Compound; Case; Theory; Remark; Binding energy (positive if bound) relative to 2 separate atoms of interstitial F 3.4 Å into the monoclinic HfO2 (Fermi level at the VBM of monoclinic HfO2) [eV]; Binding energy (positive if bound) relative to 2 separate atoms of interstitial F 3.4 Å into the monoclinic HfO2 (Fermi level at mid-gap of monoclinic HfO2) [eV]; Binding energy (positive if bound) relative to 2 separate atoms of interstitial F 3.4 Å into the monoclinic HfO2 (Fermi level at the CBM of monoclinic HfO2) [eV]
missing O atom with 2 F atoms added, near the boundary of monoclinic HfO2(001) on amorphous SiO2; interface 1, 5.9 Å deep in the monoclinic HfO2; HSE06 hybrid DFT; "one site in one model; its depth differs with its charge; not checked against measurements"; 7.75; 5.08; 1.07